adsorbate-free β-Si<sub>3</sub>N<sub>4</sub>(0001), Si atom (bonded to 4 Cl, and to N of the surface) of intact adsorbed SiCl4, adsorption density 0.67 nm⁻² by r2SCAN ΔSCF on r2SCAN+rVV10 geometries (remark: not checked against measurements; the surface is metastable, as it has a lower form; at best metastable, as a reacted form is lower) -> Si 2p3/2 binding-energy shift excluding final-state relaxation, relative to Si coordinated to 4 Cl in gaseous SiCl<sub>4</sub> 1.54 eV